DFT results

compound & symmetry & case & theory & remark & result & experimental value \\
\hline
SnGe9 & Imm2, No. 44 & +0.8% strain applied along the [001] axis & DFT-PBEsol & - & density of states within about 0.2 eV of the Fermi level 0.034 states/eV per atom; energy relative to the unstrained cell 0.335 meV/atom; uniaxial stress, positive in tension 0.657 GPa & - \\
FePd3 & Pm-3m, No. 221 & constrained to the Ni3Fe lattice & DFT-r2SCAN & - & density of states within about 0.2 eV of the Fermi level 0.623 states/eV per atom; mean Fermi velocity 4.284 10⁵ m/s; spin polarisation near the Fermi level -46.11 %; largest spin moment on one atom 3.170 μB & unstrained FePd3 (AuCu3 type, Pm-3m): ordered moment 2.73 μB (for Fe, literature value, atomic order possibly incomplete) \\
siderite (FeCO3) & R-3c, No. 167 & biaxially strained by -0.8% in the (0001) plane & DFT-PBEsol & - & density of states within about 0.2 eV of the Fermi level 0.919 states/eV per atom; spin polarisation near the Fermi level -100 %; largest spin moment on one atom 3.384 μB; energy relative to the unstrained cell 0.975 meV/atom; mean in-plane stress, positive in tension -1.999 GPa & unstrained FeCO3 (calcite type, R-3c): ordered moment 5 μB (for Fe, neutron diffraction) \\
HfSiCSn & P3m1 & - & DFT-PBE & - & density of states within about 0.2 eV of the Fermi level 0.557 states/eV per atom; mean Fermi velocity 2.874 10⁵ m/s & - \\
Pt2Ge3 & P-3m1 & - & DFT-r2SCAN & - & density of states within about 0.2 eV of the Fermi level 0.450 states/eV per atom & - \\
Mg2Na2CSe & Pmm2, No. 25 & - & PW91 & - & density of states within about 0.2 eV of the Fermi level 0.070 states/eV per atom & - \\
SnNbS4 & - & two-dimensional (2D) nanosheet & DFT-PBE & - & density of states within about 0.2 eV of the Fermi level 0.465 states/eV per atom & - \\
Pb4Pd & Ccce, No. 68 & +0.5% strain applied along the [010] axis & DFT-PBEsol & doubtful & density of states within about 0.2 eV of the Fermi level 0.506 states/eV per atom; energy relative to the unstrained cell -0.045 meV/atom & - \\
WMoS6 & P4mm & - & DFT-PBEsol & doubtful & density of states within about 0.2 eV of the Fermi level 0.259 states/eV per atom & - \\
CsCl-type AlPd & - & - & DFT-PBE & - & density of states within about 0.2 eV of the Fermi level 0.326 states/eV per atom; mean Fermi velocity 9.713 10⁵ m/s; shear modulus (Hill average) 50.83 GPa; Young's modulus (Hill average) 137.4 GPa; elastic constant C11 188.6 GPa; elastic constant C12 137.7 GPa & - \\
monoclinic Cr3Se4 & C2/m & +1% uniaxial strain along [010] & DFT (LDA) & - & density of states within about 0.2 eV of the Fermi level 0.423 states/eV per atom; spin polarisation near the Fermi level 21.19 %; largest spin moment on one atom 3.378 μB; energy relative to the unstrained cell 0.614 meV/atom; uniaxial stress, positive in tension 1.069 GPa & unstrained Cr3Se4 (C2/m): ordered moment 3 μB (for Cr, 4.2 K, Cr II site) \\
Zr3Hf2N5 & I4/mmm, No. 139 & - & DFT (LDA) & - & density of states within about 0.2 eV of the Fermi level 0.317 states/eV per atom & - \\